Q: What does HSE06 hybrid DFT give for ZrPd2Sb (P6_3/mmc)?
A: The density of states N(E) averaged over approximately EF ± 0.2 eV is 0.464 states/eV per atom.

Q: What does GGA-PBEsol give for Cr8Ru (I4/mmm) (+1.5% biaxial strain in the (001) plane)?
A: The density of states N(E) averaged over approximately EF ± 0.2 eV is 1.021 states/eV per atom, the strain energy is 8.620 meV per atom and the mean in-plane stress σ∥ (positive = tensile) is 7.966 GPa.

Q: What does GGA-PBEsol give for Ca3AlNSb2 (Immm)?
A: The density of states N(E) averaged over approximately EF ± 0.2 eV is 0.122 states/eV per atom.

Q: What does rSCAN give for Pd3C (P6322)?
A: The density of states N(E) averaged over approximately EF ± 0.2 eV is 0.392 states/eV per atom.

Task: estimate the HSE06 hybrid DFT result for Pd3Cu2AgIn2 (R3m).
Answer: density of states N(E) averaged over approximately EF ± 0.2 eV 0.303 states/eV per atom

Task: estimate the GGA-PBEsol result for CoNi4 (R-3m) (+2.4% uniaxial strain along [0001]).
Answer: density of states N(E) averaged over approximately EF ± 0.2 eV 1.351 states/eV per atom, spin polarisation in the vicinity of the Fermi level -75.24 %, largest single-site spin moment (m_max) 1.679 μ_B, strain energy 6.715 meV per atom and uniaxial tensile stress (negative in compression) 8.710 GPa

Q: What does GFN1-xTB (tight binding) give for 1T-NbSe2 (P-3m1) (-2.4% uniaxial strain along [11-20])?
A: The density of states N(E) averaged over approximately EF ± 0.2 eV is 1.181 states/eV per atom, the mean magnitude of the group velocity on the Fermi surface is 2.167 10⁵ m/s, the strain energy is 1.102 meV per atom and the uniaxial tensile stress (negative in compression) is -0.969 GPa.

Q: What does DFT-LDA give for TiZrCN (P4mm)?
A: The density of states N(E) averaged over approximately EF ± 0.2 eV is 0.261 states/eV per atom.

Q: What does GGA-PBEsol give for B4P2BiSb (P3m1)?
A: The density of states N(E) averaged over approximately EF ± 0.2 eV is 0.101 states/eV per atom.

Task: estimate the r2SCAN meta-GGA result for Ti4CoPd (P4/mmm).
Answer: density of states N(E) averaged over approximately EF ± 0.2 eV 0.667 states/eV per atom, spin polarisation in the vicinity of the Fermi level 6.57 % and largest single-site spin moment (m_max) 1.223 μ_B

Task: estimate the HSE06 hybrid DFT result for Hf2Zr6ON (Fm-3m) (uniaxially strained by +1% along [110]).
Answer: density of states N(E) averaged over approximately EF ± 0.2 eV 0.626 states/eV per atom

Task: estimate the HSE06 hybrid DFT result for Ag5Li3 (P4/mmm) (under biaxial strain of +1% in the (110) plane).
Answer: density of states N(E) averaged over approximately EF ± 0.2 eV 0.284 states/eV per atom

Q: What does DFT-LDA give for Nb2GeSe2 (R-3m) (uniaxially strained by -2.4% along [1-100]) (remark: doubtful: the average over energy may be far from the value at the Fermi level itself, and can even change the other way)?
A: The density of states N(E) averaged over approximately EF ± 0.2 eV is 0.560 states/eV per atom.

Task: estimate the HSE06 hybrid DFT result for Mn2Fe3Pt2Ni (Pmm2) (at 6 GPa) (remark: not the ground state; doubtful: it relaxed to a cell whose proportions differ from the given one's by over 8%).
Answer: density of states N(E) averaged over approximately EF ± 0.2 eV 0.230 states/eV per atom, spin polarisation in the vicinity of the Fermi level -12.59 % and largest single-site spin moment (m_max) 4.179 μ_B

Task: estimate the r2SCAN meta-GGA result for Hf3B2N (P-3m1) (uniaxially strained by +2.4% along [0001]).
Answer: density of states N(E) averaged over approximately EF ± 0.2 eV 0.313 states/eV per atom, strain energy 7.055 meV per atom and uniaxial tensile stress (negative in compression) 6.800 GPa

Q: What does r2SCAN meta-GGA give for Sr4Zn (I4/mmm) (+1.2% biaxial strain in the (100) plane)?
A: The density of states N(E) averaged over approximately EF ± 0.2 eV is 1.004 states/eV per atom, the strain energy is 1.833 meV per atom and the mean in-plane stress σ∥ (positive = tensile) is 0.497 GPa.

Q: What does HSE06 hybrid DFT give for Mn2Zr2CSn2 (I4/mmm) (on the lattice of Mn2Zr2CGe2) (remark: doubtful: the run may have ended in a false, metastable or unconverged electronic or spin state)?
A: The density of states N(E) averaged over approximately EF ± 0.2 eV is 0.368 states/eV per atom, the spin polarisation in the vicinity of the Fermi level is 3.94 % and the largest single-site spin moment (m_max) is 1.874 μ_B.

Task: estimate the SCAN result for NbAuAl (P6_3/mmc).
Answer: density of states N(E) averaged over approximately EF ± 0.2 eV 0.587 states/eV per atom

Task: estimate the HISS result for CoPtNi2Si4 (I4mm) ((001) in-plane biaxial strain of +2.4%, no out-of-plane cell relaxation).
Answer: density of states N(E) averaged over approximately EF ± 0.2 eV 0.179 states/eV per atom, strain energy 18.96 meV per atom and mean in-plane stress σ∥ (positive = tensile) 10.36 GPa

Q: What does HSE06 hybrid DFT give for Ni2Au2In5Bi (P3m1) (remark: doubtful: it relaxed to a cell whose proportions differ from the given one's by over 8%)?
A: The density of states N(E) averaged over approximately EF ± 0.2 eV is 0.356 states/eV per atom.

Q: What does HSE06 hybrid DFT give for Mn8Sn (I4/mmm) (+1% uniaxial strain along [001])?
A: The density of states N(E) averaged over approximately EF ± 0.2 eV is 0.469 states/eV per atom, the strain energy is 0.748 meV per atom and the uniaxial tensile stress (negative in compression) is 2.172 GPa.

Task: estimate the HISS result for Sc4AgNi2Mg (R-3m).
Answer: density of states N(E) averaged over approximately EF ± 0.2 eV 0.603 states/eV per atom

Task: estimate the r2SCAN meta-GGA result for SrPd5Ge2 (Immm) (under biaxial strain of +3.6% in the (001) plane).
Answer: density of states N(E) averaged over approximately EF ± 0.2 eV 0.425 states/eV per atom, strain energy 23.96 meV per atom and mean in-plane stress σ∥ (positive = tensile) 5.794 GPa

Q: What does HSE06 hybrid DFT give for Al2B3As3Sb2 (Imm2) (uniaxially strained by +2% along [010])?
A: The density of states N(E) averaged over approximately EF ± 0.2 eV is 0.033 states/eV per atom.

Task: estimate the GGA-PBEsol result for NiAu4Cu3 (Pmmm).
Answer: density of states N(E) averaged over approximately EF ± 0.2 eV 0.431 states/eV per atom

Task: estimate the LDA+SOC result for UWN4 (P4/mmm) ((001) in-plane biaxial strain of +1.5%, no out-of-plane cell relaxation).
Answer: density of states N(E) averaged over approximately EF ± 0.2 eV 0.490 states/eV per atom

Q: What does r2SCAN+SOC give for TiPt2Al5 (I4/mmm) (-2.4% uniaxial strain along [100])?
A: The density of states N(E) averaged over approximately EF ± 0.2 eV is 0.280 states/eV per atom.

Q: What does HSE06 hybrid DFT give for Fe2Ni5Zn (I4/mmm)?
A: The density of states N(E) averaged over approximately EF ± 0.2 eV is 0.375 states/eV per atom, the spin polarisation in the vicinity of the Fermi level is -45.06 % and the largest single-site spin moment (m_max) is 3.200 μ_B.

Task: estimate the BEEF-vdW result for CaTeSe2 (P4mm) (constrained to the BaTeSe2 lattice) (remark: doubtful: the k-mesh, or the interpolation on it, may be too coarse).
Answer: density of states N(E) averaged over approximately EF ± 0.2 eV 0.020 states/eV per atom

Task: estimate the DFT-LDA result for Ag2Si3 (P-3m1).
Answer: density of states N(E) averaged over approximately EF ± 0.2 eV 0.282 states/eV per atom

Q: What does r2SCAN meta-GGA give for Co4NiPt4Cu (Cm)?
A: The density of states N(E) averaged over approximately EF ± 0.2 eV is 0.814 states/eV per atom, the spin polarisation in the vicinity of the Fermi level is -60.42 % and the largest single-site spin moment (m_max) is 2.150 μ_B.

Task: estimate the PBEsol+SOC result for Cr3Pt (Pm-3m).
Answer: density of states N(E) averaged over approximately EF ± 0.2 eV 1.209 states/eV per atom